Li-Pd compound Li2Pd in I4/mcm; r2SCAN; magnetic moment: 0.0 Bohr magnetons per atom
Ru-Be compound RuBe in Pm-3m; PBEsol; magnetic moment: 0.0 Bohr magnetons per atom
zirconium tin selenide ZrSnSe4 in P2/m; r2SCAN+rVV10; magnetic moment: 0.0 Bohr magnetons per atom
MgScS2 in R-3m; r2SCAN; magnetic moment: 0.0 Bohr magnetons per atom
Li8GeO6 in Cm; r2SCAN; magnetic moment: 0.0 Bohr magnetons per atom
Na2SbAsS4 in P21; r2SCAN+rVV10; magnetic moment: 0.0 Bohr magnetons per atom
RbRu2P2 in I4/mmm; r2SCAN; magnetic moment: 0.0 Bohr magnetons per atom
Zr2Te5S in Pm; r2SCAN+D4; magnetic moment: 0.0 Bohr magnetons per atom
B2 thorium monotelluride; PBEsol; magnetic moment: 0.0 Bohr magnetons per atom
Na-Mg-Au compound NaMg2Au4 in I4/mmm; r2SCAN; magnetic moment: 0.0 Bohr magnetons per atom
PrPd2In in Fm-3m; r2SCAN (remark: 4f moments left out); magnetic moment: 0.0 Bohr magnetons per atom
K-Pt-Tl compound KPtTl in F-43m; r2SCAN; magnetic moment: 0.0 Bohr magnetons per atom
Re-Tc-Zn compound ReTcZn in P-3m1; r2SCAN; magnetic moment: 0.0 Bohr magnetons per atom
europium protactinium sulfide EuPaS4 in I41/amd; r2SCAN; magnetic moment: 0.0 Bohr magnetons per atom
disodium tetratellurite (Na2Te4O9) in P-1; r2SCAN; magnetic moment: 0.0 Bohr magnetons per atom
T′-Sm2CuO4 in I4/mmm; r2SCAN (remark: 4f moments left out); magnetic moment: 0.0 Bohr magnetons per atom
LiHg2InTe4 in I-42m; PBEsol; magnetic moment: 0.0 Bohr magnetons per atom
CsGaTe2 in I4/mcm; r2SCAN+rVV10; magnetic moment: 0.0 Bohr magnetons per atom
rubidium potassium palladium phosphide RbKPdP2 in Cmcm; r2SCAN; magnetic moment: 0.0 Bohr magnetons per atom
Li-Ir compound Li3Ir in Fm-3m; LDA; magnetic moment: 0.0 Bohr magnetons per atom
KAg3O2 in Ibam; r2SCAN; magnetic moment: 0.0 Bohr magnetons per atom
lanthanum palladium silicide LaPdSi3 in I4mm; r2SCAN; magnetic moment: 0.0 Bohr magnetons per atom
potassium aluminum germanide KAl2Ge in P4/nmm; r2SCAN; magnetic moment: 0.0 Bohr magnetons per atom
NaAsS2 in Fdd2; PBEsol; magnetic moment: 0.0 Bohr magnetons per atom
Li2BaCd2Ge2 in R-3m; r2SCAN; magnetic moment: 0.0 Bohr magnetons per atom
Ba2PCl in R-3m; r2SCAN; magnetic moment: 0.0 Bohr magnetons per atom
potassium pentavanadate (K3V5O14) in P31m; r2SCAN+rVV10; magnetic moment: 0.0 Bohr magnetons per atom
lanthanum copper carbide LaCuC2 in Amm2; r2SCAN+rVV10; magnetic moment: 0.0 Bohr magnetons per atom
Li2Si6O13 in C2; r2SCAN+rVV10; magnetic moment: 0.0 Bohr magnetons per atom
In3Te2Se in C2/m; r2SCAN; magnetic moment: 0.0 Bohr magnetons per atom
rubidium silver zinc telluride RbAgZnTe2 in P21/c; r2SCAN+rVV10; magnetic moment: 0.0 Bohr magnetons per atom
Nd2O3 in P-3m1; r2SCAN (remark: 4f moments left out); magnetic moment: 0.0 Bohr magnetons per atom